According to DFT-r2SCAN, Be on Ga's site next to interstitial H in β-Ga2O3 (C2/m) (charge +1, at a 4-fold site of Ga, C1 symmetry, local vibrational mode: the highest of 3, mainly a stretch of O-H) (remark: a nearby empty level may soften the modes too much) has an isotope shift of the harmonic wavenumber (D in place of the defect's H) of -995.8 cm-1, a harmonic H/D wavenumber ratio (D in place of the defect's H) of 1.375 and an isotope shift of the harmonic wavenumber (¹⁸O in place of ¹⁶O at an O 0.97 Å from the defect's H) of -11.4 cm-1.